Computed values

reaction Mo(acac)* → Mo* + acac* on Mo(111), acac: acetylacetonate | optB88-vdW//rev-vdW-DF2 (remark: the same calculation in rev-vdW-DF2 missed its lab check; the barrier may be too low, as DFT didn't follow the whole path; an earlier saddle may be higher; the saddle is mainly another motion than the bond's breaking) | reaction barrier measured from the adsorbed reactant 0.89 eV